## amorphous In2O3, O atom (of a hydroxyl; neighbours In at 2.27 Å (which has 6 O), In at 2.33 Å (6 O); H at 0.978 Å; 0.98 Å from the defect) at interstitial H (charge +1; as a hydroxyl; nearest metals In at 2.6 Å, In at 2.8 Å, In at 2.9 Å, In at 3.2 Å and In at 3.3 Å)
r²SCAN with half a core hole results
remark: such values missed their lab check; a learned potential made the glass
E_onset(with defect) − E_onset(without defect) for the same atom's O K-edge absorption: 2.29 eV
O K-edge XAS spectral centroid relative to that of the same atom in the absence of the defect: 1.15 eV

## amorphous InGaO_x (In/Ga = 1/1), O atom (neighbours Ga at 1.84 Å (which has 4 O), In at 2.08 Å (6 O), In at 2.10 Å (5 O); 2.47 Å from the defect) at an O vacancy (charge 0; the missing O was bonded to 3 In and 1 Ga; nearest metals Ga at 1.7 Å, In at 2.0 Å, In at 2.5 Å, In at 2.7 Å and In at 3.2 Å)
r²SCAN with a full core hole results
remark: such values missed their lab check; a learned potential made the glass; it may ionize in a larger cell
E_onset(with defect) − E_onset(without defect) for the same atom's O K-edge absorption: -0.39 eV
O K-edge XAS spectral centroid relative to that of the same atom in the absence of the defect: -0.10 eV

## amorphous In-Ga-Zn oxide (In:Ga:Zn = 2:1:1), O atom (neighbours Ga at 1.82 Å (which has 4 O), Zn at 1.88 Å (4 O), Zn at 2.01 Å (4 O), Ga at 2.22 Å (5 O); 3.53 Å from the defect) at an O vacancy (charge +2; the missing O was bonded to 2 In and 2 Zn; nearest metals Zn at 1.8 Å, Zn at 2.1 Å, In at 2.3 Å, In at 2.7 Å and Ga at 3.3 Å)
r²SCAN with a full core hole results
remark: such values missed their lab check; a learned potential made the glass; includes a lasting rearrangement of the glass
E_onset(with defect) − E_onset(without defect) for the same atom's O K-edge absorption: 0.26 eV
O K-edge XAS spectral centroid relative to that of the same atom in the absence of the defect: 0.57 eV

## amorphous multicomponent oxide with In, Ga and Zn cations in a mole ratio of 2:2:1, O atom (of a hydroxyl; neighbours Ga at 1.89 Å (which has 4 O), In at 2.17 Å (6 O); H at 0.994 Å; 0.99 Å from the defect) at interstitial H (charge +1; as a hydroxyl; nearest metals Ga at 2.4 Å, In at 2.5 Å, Ga at 2.7 Å, Ga at 2.8 Å and In at 3.2 Å)
r²SCAN with a full core hole results
remark: such values missed their lab check; a learned potential made the glass
E_onset(with defect) − E_onset(without defect) for the same atom's O K-edge absorption: 1.40 eV
O K-edge XAS spectral centroid relative to that of the same atom in the absence of the defect: 1.00 eV

## amorphous InZnO_x (In/Zn = 1/3), O atom (neighbours Zn at 1.84 Å (which has 3 O), Zn at 1.92 Å (4 O), Zn at 2.01 Å (4 O), Zn at 2.12 Å (5 O); 2.83 Å from the defect) at an O vacancy (charge +2; the missing O was bonded to 2 In and 1 Zn; nearest metals In at 2.3 Å, Zn at 2.3 Å, In at 2.7 Å, Zn at 2.8 Å and Zn at 2.9 Å)
LAK with a full core hole on r²SCAN geometries results
remark: such values missed their lab check; a learned potential made the glass
E_onset(with defect) − E_onset(without defect) for the same atom's O K-edge absorption: -0.66 eV
O K-edge XAS spectral centroid relative to that of the same atom in the absence of the defect: -0.26 eV

## amorphous InGaO_x (In/Ga = 3/1), O atom (neighbours Ga at 1.84 Å (which has 4 O), In at 2.10 Å (6 O), In at 2.17 Å (6 O); 2.51 Å from the defect) at an O vacancy (charge 0; the missing O was bonded to 1 In and 2 Ga; nearest metals Ga at 1.5 Å, In at 1.9 Å, Ga at 2.4 Å, Ga at 2.7 Å and Ga at 3.5 Å)
r²SCAN with a full core hole results
remark: such values missed their lab check; a learned potential made the glass
E_onset(with defect) − E_onset(without defect) for the same atom's O K-edge absorption: -0.39 eV
O K-edge XAS spectral centroid relative to that of the same atom in the absence of the defect: -0.33 eV

## amorphous InGaZnO4 generated with a cooling rate of 270 K/ps, O atom (of a hydroxyl; neighbours Ga at 1.89 Å (which has 4 O), Zn at 2.00 Å (4 O), In at 2.48 Å (6 O); H at 1.017 Å; 1.02 Å from the defect) at interstitial H (charge +1; as a hydroxyl; nearest metals Zn at 2.4 Å, In at 2.6 Å, Ga at 2.6 Å, In at 2.8 Å and In at 2.9 Å)
LAK with a full core hole on r²SCAN geometries results
remark: such values missed their lab check; a learned potential made the glass
E_onset(with defect) − E_onset(without defect) for the same atom's O K-edge absorption: 1.72 eV
O K-edge XAS spectral centroid relative to that of the same atom in the absence of the defect: 1.57 eV

## Ga2O3 (amorphous), O atom (neighbours Ga at 1.83 Å (which has 4 O), Ga at 1.92 Å (5 O), Ga at 1.99 Å (3 O); 3.23 Å from the defect) at an O vacancy (charge 0; the missing O was bonded to 3 Ga; nearest metals Ga at 1.6 Å, Ga at 1.6 Å, Ga at 3.0 Å, Ga at 3.1 Å and Ga at 3.8 Å)
LAK with a full core hole on r²SCAN geometries results
remark: such values missed their lab check; a learned potential made the glass
E_onset(with defect) − E_onset(without defect) for the same atom's O K-edge absorption: -0.55 eV
O K-edge XAS spectral centroid relative to that of the same atom in the absence of the defect: 0.00 eV

## amorphous In-Ga-Zn oxide (In:Ga:Zn = 4:1:1), O atom (of a hydroxyl; neighbours In at 2.17 Å (which has 5 O), In at 2.24 Å (6 O), In at 2.33 Å (6 O); H at 0.977 Å; 0.98 Å from the defect) at interstitial H (charge +1; as a hydroxyl; nearest metals In at 2.5 Å, In at 2.6 Å, In at 2.8 Å, Ga at 3.1 Å and In at 3.1 Å)
r²SCAN with a full core hole results
remark: such values missed their lab check; a learned potential made the glass
E_onset(with defect) − E_onset(without defect) for the same atom's O K-edge absorption: 2.19 eV
O K-edge XAS spectral centroid relative to that of the same atom in the absence of the defect: 0.75 eV

## amorphous In-Ga-Zn oxide (In:Ga:Zn = 5:1:3), O atom (of a hydroxyl; neighbours Ga at 1.90 Å (which has 4 O), Zn at 1.99 Å (4 O); H at 0.966 Å; 0.97 Å from the defect) at interstitial H (charge +1; as a hydroxyl; nearest metals Ga at 2.4 Å, Zn at 2.5 Å, Zn at 2.6 Å, Zn at 3.1 Å and Ga at 3.2 Å)
r²SCAN with half a core hole results
remark: such values missed their lab check; a learned potential made the glass; includes a lasting rearrangement of the glass
E_onset(with defect) − E_onset(without defect) for the same atom's O K-edge absorption: 2.27 eV
O K-edge XAS spectral centroid relative to that of the same atom in the absence of the defect: 1.35 eV

## amorphous In-Ga-Zn oxide (In:Ga:Zn = 3:1:2), O atom (neighbours Ga at 1.95 Å (which has 5 O), In at 2.05 Å (5 O), In at 2.15 Å (6 O), In at 2.35 Å (4 O); 2.9 Å from the defect) at an O vacancy (charge 0; the missing O was bonded to 3 In and 1 Zn; nearest metals Zn at 1.6 Å, In at 1.9 Å, In at 2.5 Å, In at 2.9 Å and In at 3.1 Å)
r²SCAN with half a core hole results
remark: such values missed their lab check; a learned potential made the glass; it may ionize in a larger cell
E_onset(with defect) − E_onset(without defect) for the same atom's O K-edge absorption: -0.21 eV
O K-edge XAS spectral centroid relative to that of the same atom in the absence of the defect: -0.03 eV

## amorphous multicomponent oxide with In, Ga and Zn cations in a mole ratio of 3:1:1, O atom (of a hydroxyl; neighbours Ga at 2.04 Å (which has 5 O), In at 2.28 Å (5 O), In at 2.34 Å (6 O); H at 0.979 Å; 0.98 Å from the defect) at interstitial H (charge +1; as a hydroxyl; nearest metals Ga at 2.5 Å, Zn at 2.6 Å, In at 2.7 Å, In at 2.9 Å and In at 3.1 Å)
LAK with a full core hole on r²SCAN geometries results
remark: such values missed their lab check; a learned potential made the glass
E_onset(with defect) − E_onset(without defect) for the same atom's O K-edge absorption: 2.02 eV
O K-edge XAS spectral centroid relative to that of the same atom in the absence of the defect: 0.81 eV